{"formula": "Au(AsF6)F", "sg": "Imma, no. 74", "xc": "r2SCAN meta-GGA", "average spin moment per Au atom including induced moments [Bohr magnetons]": 1}
{"formula": "AgSeS2O8", "sg": "C2/m", "xc": "r2SCAN+rVV10", "average spin moment per Se atom including induced moments [Bohr magnetons]": 1}
{"formula": "V4MoMn", "sg": "P-3m1, no. 164", "xc": "r2SCAN meta-GGA", "average spin moment per Mn atom including induced moments [Bohr magnetons]": 2.15}
{"formula": "Li3Mn2Cl8", "sg": "C2/m, no. 12", "xc": "r2SCAN meta-GGA", "average spin moment per Mn atom including induced moments [Bohr magnetons]": 4.49}